Calculated properties

tetragonal perovskite lead titanium oxide, +2% (110) biaxial strain by r2SCAN meta-GGA => calculated Eg^dir 2.677 eV
titanium orthosilicate in C2/m, +1.5% strain applied along the [010] axis by SCAN => calculated Eg^dir 3.155 eV
Al4AsP3 in P-43m by GLLB-SC => calculated Eg^dir 2.342 eV
wurtzite zinc(II) sulfide in P6_3mc by GW (G0W0 from PBE) => calculated Eg^dir 3.216 eV; vs experimental value: band gap = 3.91 eV (2H, 2 K, gap at Gamma)